Calculations on GaNi2LaN [#63] with DFT-r2SCAN yield a number of electrons in occupied 4s states per Ga atom of 1.3, a gallium 4s band centre (filled states only, Fermi level at zero) of -6.93 eV, a number of electrons in occupied 4p states per Ga atom of 2.2, a gallium 4p band centre (filled states only, Fermi level at zero) of -2.85 eV, a number of electrons in occupied 2p states per N atom of 4.0 and a nitrogen 2p band centre (filled states only, Fermi level at zero) of -3.62 eV. With DFT-r2SCAN, we obtain for Co2Hf3Sc [#26] a number of electrons in occupied 3d states per Sc atom of 1.8, a scandium 3d band centre (filled states only, Fermi level at zero) of -1.62 eV, a number of electrons in occupied 5d states per Hf atom of 3.1, a hafnium 5d band centre (filled states only, Fermi level at zero) of -2.00 eV, a number of electrons in occupied 3d states per Co atom of 7.9 and a cobalt 3d band centre (filled states only, Fermi level at zero) of -1.79 eV.